{"formula": "VPuO₅", "sg": "C2/c", "xc": "r²SCAN", "electron mass 3° off the c-axis [m₀]": 5.4, "CB effective mass me* at 3° from the a* direction [m₀]": 24, "me* along b [m₀]": 34}
{"formula": "Pd₂La₂AsP", "sg": "P6̄m2", "xc": "r²SCAN", "mean Bader basin volume V_Bader of La [Å³]": 21.1, "mean Bader basin volume V_Bader of Pd [Å³]": 21.1, "mean Bader basin volume V_Bader of As [Å³]": 23.6, "mean Bader basin volume V_Bader of P [Å³]": 22.8}
{"formula": "Mg2Zr5O12", "sg": "P-1", "xc": "r²SCAN", "mean Bader basin volume V_Bader of Mg [Å³]": 4.9, "mean Bader basin volume V_Bader of Zr [Å³]": 10.1, "mean Bader basin volume V_Bader of O [Å³]": 13.5}
{"formula": "MgSb₃", "sg": "Cmcm", "xc": "r2SCAN+rVV10", "mean Bader basin volume V_Bader of Mg [Å³]": 7.8, "mean Bader basin volume V_Bader of Sb [Å³]": 34.8}